Calculated properties

Crystal  Symmetry  Functional  Result
C26H32Cl2MnN4O2  P-1  r2SCAN+rVV10  average QTAIM atomic volume of N 13.8 Å3; average QTAIM atomic volume of H 5.2 Å3; average QTAIM atomic volume of Mn 10.7 Å3; average QTAIM atomic volume of C 10.2 Å3; average QTAIM atomic volume of O 17.1 Å3; average QTAIM atomic volume of Cl 35.1 Å3
Tl2Mg(SeO3)2  #166  r2SCAN meta-GGA  average QTAIM atomic volume of Tl 26.2 Å3; average QTAIM atomic volume of Mg 4.8 Å3; average QTAIM atomic volume of Se 13.4 Å3; average QTAIM atomic volume of O 15.0 Å3